Crystal & Space group & System & Method & Remark & γ$_{surf}$ [J m-2] \\
\hline
lithium alanate (LiAlH$_4$) & I4$_1$/a & (001) surface, 13.0 Å thick & PET-OMAD-S (machine-learned potential) & - & 0.2 \\
Be$_2$Hf(11-20) surface & P6/mmm & 7.5 Å thick & DFT-HSE06 & doubtful: it includes the strain energy of another functional's geometry & 2.8 \\